HSE06 gives BrCa₁₆F₇N₈ [P1̄] a mean atomic volume of 16.3 Å³ per atom. r²SCAN+U predicts that Pb2WO5 [C2/m] has a magnetic moment of 0.00 μ_B/atom. r²SCAN gives ZnIn2SnO6 [R3] a mean atomic volume of 12.1 Å³ per atom. r²SCAN predicts that infinite-layer CaCuO₂ has a magnetic moment of 0.00 μ_B/atom. the study of doping limits (r²SCAN+rVV10, against HSE06's band edges) gives diindium pentatelluride [C2/m] an n-type doping limit below the conduction band minimum of 0.03 eV and a p-type pinning energy relative to the VBM of 0.00 eV. r²SCAN+rVV10 predicts that an interstitial S atom in BeHg₃Te₄ [P4̄3m] has a binding energy of a single interstitial S atom of -0.48 eV, a volume change on inserting one S atom of 18.5 Å3 and a change in total magnetic moment of the cell on adding one S atom of 0.00 μB. r²SCAN gives rock-salt titanium carbide a crystal elongation from the Wulff construction of 1, a Wulff shape flatness of 1, a fractional area of the dominant set of symmetry-equivalent faces on the Wulff polyhedron of 100 %, a weighted surface energy γ̄ (Wulff shape) of 1.785 J/m² and an E_f of a 5 nm nanoparticle of -0.812 eV per atom. In experiments on it, the mean surface energy is 1.19 J/m² (face). r²SCAN predicts that Si₃SnZr₂ [C222₁] has a mean atomic volume of 18.2 Å³ per atom.